First-principles data

* AlNb3P6O24 (R3): DFT (r2SCAN) shear modulus 46.1 GPa, Young's modulus 118 GPa, Poisson ratio 0.28, density 3.09 g/cm³, hydrostatic bulk modulus 77.8 GPa, universal anisotropy index 1.9
* Sc3P2Te (P-3m1): DFT (r2SCAN) shear modulus 62.3 GPa, Young's modulus 152 GPa, Poisson ratio 0.22, density 4.31 g/cm³, hydrostatic bulk modulus 89.7 GPa, universal anisotropy index 0.27
* Ba3RuO7 (P4/mbm): DFT (r2SCAN) shear modulus 32.9 GPa, Young's modulus 87.2 GPa, Poisson ratio 0.33, density 6.04 g/cm³, hydrostatic bulk modulus 82.1 GPa, universal anisotropy index 2.5
* Ag2Sc7Te2 (Imm2): DFT (r2SCAN) shear modulus 33.4 GPa, Young's modulus 86.9 GPa, Poisson ratio 0.30, density 5.08 g/cm³, hydrostatic bulk modulus 72.3 GPa, universal anisotropy index 0.58
* CeCs2Cl6 (P-3m1): r2SCAN+rVV10 shear modulus 9.3 GPa, Young's modulus 23.9 GPa, Poisson ratio 0.28, density 3.60 g/cm³, hydrostatic bulk modulus 17.8 GPa, universal anisotropy index 0.07
* NiCo5 (Amm2): DFT (r2SCAN) shear modulus 90.5 GPa, Young's modulus 240 GPa, Poisson ratio 0.32, density 9.22 g/cm³, hydrostatic bulk modulus 227 GPa, universal anisotropy index 0.52
* ZnPd6Mn (P4/mmm): DFT (r2SCAN) shear modulus 50.1 GPa, Young's modulus 137 GPa, Poisson ratio 0.36, density 10.7 g/cm³, hydrostatic bulk modulus 166 GPa, universal anisotropy index 1.3
* Pd2HfCa (P4/mmm): DFT (r2SCAN) shear modulus 35.8 GPa, Young's modulus 94.6 GPa, Poisson ratio 0.32, density 8.85 g/cm³, hydrostatic bulk modulus 87.3 GPa, universal anisotropy index 0.24
* V4SiTe4S4 (F-43m): DFT (r2SCAN) shear modulus 30.8 GPa, Young's modulus 74.0 GPa, Poisson ratio 0.20, density 4.72 g/cm³, hydrostatic bulk modulus 41.5 GPa, universal anisotropy index 0.33
* Y2PtGeSi (C2/m): DFT (r2SCAN) shear modulus 57.7 GPa, Young's modulus 146 GPa, Poisson ratio 0.26, density 7.73 g/cm³, hydrostatic bulk modulus 101 GPa, universal anisotropy index 0.27
* AlRhNb (P63/mmc): DFT (r2SCAN) shear modulus 61.7 GPa, Young's modulus 168 GPa, Poisson ratio 0.36, density 8.12 g/cm³, hydrostatic bulk modulus 196 GPa, universal anisotropy index 1.1
* CaVMnP2 (I-4m2): DFT (r2SCAN) shear modulus 29.2 GPa, Young's modulus 75.2 GPa, Poisson ratio 0.29, density 3.91 g/cm³, hydrostatic bulk modulus 55.7 GPa, universal anisotropy index 1.4